| Compound | Space group | Theory | Cell length a [Å] | Cell length c [Å] |
|---|---|---|---|---|
| hexagonal WSiC₂ | P6₃mc, no. 186 | DFT (PBE) | 3.106 | 11.29 |